First-principles data

cubic BiGa8As7 (100) (F-43m), outermost layer a half-occupied layer of Ga, subsurface 4 As, 4 Ga and BiAs3, from the bulk band edges
functional: HSE06
CBM depth below vacuum: 4.1 eV

rhombohedral SnSr4O6 (10-11) (R-3c), outermost layer O, subsurface 2 Sr, from the bulk band edges
functional: HSE06
CBM depth below vacuum: 0.0 eV

Hf3ZrO8 (I-42m), (001) surface, ending in 2 O over HfZr, from the bulk band edges
functional: r²SCAN
CBM depth below vacuum: 3.2 eV

orthorhombic HfMgBa2Se5 (100) (Cmc21), outermost layer HfMgBa2Se5, subsurface HfMgBa2Se5, from the bulk band edges
functional: HSE06
CBM depth below vacuum: 3.6 eV

trigonal GaInNiF6 (0001) (P312), outermost layer a half-occupied layer of In, subsurface 3 F, from the bulk band edges
functional: HSE06
CBM depth below vacuum: 2.1 eV

triclinic barium pyrovanadate (010) (P-1), outermost layer O, subsurface O, O, O and BaO, from the bulk band edges
functional: r²SCAN
CBM depth below vacuum: 3.4 eV

orthorhombic In6Ba4O13 (100) (Iba2), outermost layer a half-occupied layer of O, subsurface O, from the bulk band edges
functional: HSE06
CBM depth below vacuum: 4.3 eV

gugiaite (BeCa2Si2O7), (110) surface plane, outermost layer SiO, subsurface 2 O, from the bulk band edges
functional: r²SCAN
CBM depth below vacuum: 1.7 eV

cubic NiMg6O8 (100) (Fm-3m), outermost layer Mg2NiO4, subsurface O, from the bulk band edges
functional: HSE06
CBM depth below vacuum: 3.8 eV

orthorhombic Zn4CdSe4S (100) (Imm2), outermost layer Zn4CdSe4S, subsurface Zn4CdSe4S, from the bulk band edges
functional: HSE06
CBM depth below vacuum: 4.0 eV

PbSn3Te4 (Cmmm), (201) surface, ending in PbSn3Te4 over PbSn3Te4, from the bulk band edges
functional: HSE06
CBM depth below vacuum: 3.7 eV

orthorhombic CrCa3N3 (010) (Cmcm), outermost layer Ca, subsurface Ca2N3, from the bulk band edges
functional: HSE06
remark: The ionisation energy lies outside the usual range, so it may be wrong
CBM depth below vacuum: 0.7 eV

orthorhombic BaSi6ON8 (010) (Imm2), outermost layer 2 N, subsurface N, from the bulk band edges
functional: HSE06
CBM depth below vacuum: 1.1 eV

cubic Li6O5PBr (211) (F-43m), outermost layer Br (out of O2PBr), subsurface Li, O and 2 Li, from the bulk band edges
functional: r²SCAN
CBM depth below vacuum: 1.0 eV

TiVO4 (C2/m), (001) surface, ending in O over VO, from the bulk band edges
functional: HSE06
CBM depth below vacuum: 5.5 eV

orthorhombic CoSm2BaO5 (011) (Immm), outermost layer a half-occupied layer of Ba, subsurface O, from the bulk band edges
functional: r2SCAN+U
remark: 4f levels left out
CBM depth below vacuum: 0.5 eV

monoclinic Ca2Sb2S5 (10-1) (P21/c), outermost layer Ca, subsurface S, from the bulk band edges
functional: r2SCAN+rVV10
CBM depth below vacuum: 2.7 eV

monoclinic Rb2AgS3C3N3 (110) (P21/c), outermost layer a half-occupied layer of Ag, subsurface Ag, from the bulk band edges
functional: r²SCAN
CBM depth below vacuum: 2.0 eV

K4P2O7 (P63/mmc), (10-10) surface, ending in half a plane of K over 4 O, from the bulk band edges
functional: r²SCAN
CBM depth below vacuum: -0.1 eV

rhombohedral Sr6CaZrB6O18 (3-2-12) (R-3), outermost layer O, subsurface O, from the bulk band edges
functional: r²SCAN
CBM depth below vacuum: 1.3 eV

monoclinic BaLiCsP2O7 (001) (P21/c), outermost layer Cs, subsurface O, from the bulk band edges
functional: HSE06
CBM depth below vacuum: -0.4 eV

CuAl3P2Se2 (P-4m2), (114) surface, ending in CuAl3P2Se2 over CuAl3P2Se2, from the bulk band edges
functional: r²SCAN
CBM depth below vacuum: 3.9 eV

α-vanadium(V) oxide (001), outermost layer O, subsurface V, from the bulk band edges
functional: r2SCAN+rVV10
CBM depth below vacuum: 6.9 eV
measured: V2O5 (Pmmn): electron affinity 6.46 eV

monoclinic Ca2Sb2O2Se3 (001) (C2/m), outermost layer a half-occupied layer of Se, subsurface Sb, from the bulk band edges
functional: HSE06
CBM depth below vacuum: 4.1 eV

Ba3MoO6 (C2/m), (100) surface, ending in O over Ba, from the bulk band edges
functional: r²SCAN
CBM depth below vacuum: 1.6 eV

YNb3S6 (P63/mcm), (10-11) surface, ending in half a plane of Nb over S, S, Nb, S and Y, from the bulk band edges
functional: HSE06
CBM depth below vacuum: 3.5 eV

trigonal WSc2Ba3O9 (01-11) (P-3m1), outermost layer O, subsurface Ba3O, from the bulk band edges
functional: HSE06
CBM depth below vacuum: 0.6 eV

perrierite-type Ti5Sr4Si4O22 (20-1) (C2/m), outermost layer a half-occupied layer of O, subsurface TiO2, from the bulk band edges
functional: r²SCAN
CBM depth below vacuum: 5.3 eV

orthorhombic TiSc2O5 (010) (Cmc21), outermost layer O, subsurface O and ScTi, from the bulk band edges
functional: r²SCAN
CBM depth below vacuum: 4.1 eV

tetragonal Ti3ZrSr4O12 (001) (P4/mmm), outermost layer TiO2, subsurface SrO and ZrO2, from the bulk band edges
functional: HSE06
CBM depth below vacuum: 3.7 eV

trigonal ScAgSe2 (10-12) (P-3m1), outermost layer Se, subsurface AgSc, from the bulk band edges
functional: HSE06
CBM depth below vacuum: 4.2 eV

Cu6Zn3As4S12 (R3), (10-11) surface, ending in AsS over As, from the bulk band edges
functional: HSE06
CBM depth below vacuum: 4.5 eV